DFT results

At the SevenNet-l3i5 (machine-learned potential) level, LaY₂Co₄Sn₂ in C2/m shows a min. optical phonon freq. at Γ (imag. as negative) of 72.22 cm^-1.

At the HSE06 level, PtZnPb₂O₆ in R3 shows a theoretical smallest valence-to-conduction band gap at the same k-point of 1.596 eV.

According to r2SCAN+rVV10, Ca₄Ni₄Al in C2/m (+1.5% biaxial strain in the (010) plane) has a strain energy E_s of 3.032 meV/atom and a mean biaxial stress (tension positive) of 1.534 GPa.

At the PBEsol+DMFT level, Fe₇SnAl₄ in P-3m1 shows a largest local d moment surviving at long times in the paramagnet of 1.459 Bohr magnetons, a largest instantaneous d-shell moment m_inst of 2.162 Bohr magnetons and a mass enhancement factor of 3.390.

At the vdW-DF-C09 level, ZnIrF₆ in R-3 shows a D(E) averaged from about 0.2 eV below to about 0.2 eV above E_F of 0.846 states/eV per atom, a spin polarization near E_F of -94.93 % and a maximum spin magnetic moment on a single atom of 0.646 Bohr magnetons.

According to HSE06+D3(BJ), Tl₂Ga₂S₃Se in R3m has a theoretical band-gap energy of 0.87 eV.

According to HSE12s, RhSn₂ in Fm-3m has a D(E) averaged from about 0.2 eV below to about 0.2 eV above E_F of 0.312 states/eV per atom, a mean Fermi velocity ⟨v_F⟩ of 10.33 10⁵ m/s, an isotropic shear modulus μ (Hill approximation) of 35.46 GPa, a Young's modulus (Voigt–Reuss–Hill average) of 96.77 GPa, an elastic stiffness coefficient c11 of 171.8 GPa and an elastic stiffness coefficient c12 of 92.88 GPa.

At the GGA-PBEsol level, Lu₃Sb₂Te in P6₃/mmc shows an average volume per atom of 27.0 Å^3/atom.

At the SevenNet-0 (machine-learned potential) level, Ta₂AlWN₂ in P2₁/m shows a min. optical phonon freq. at Γ (imag. as negative) of 70.97 cm^-1.

According to r²SCAN, Sr₃SnTe₄ in Pmm2 has an average volume per atom of 36.9 Å^3/atom.

At the r²SCAN level, Ba₃Sr₃Zn₂CdIn₃ in Imm2 shows a D(E) averaged from about 0.4 eV below to about 0.4 eV above E_F of 0.704 states/eV per atom.

At the HSE06 level, Ba₄AgAuO₆ in Cmcm (at 5 GPa) shows a theoretical band-gap energy of 2.90 eV.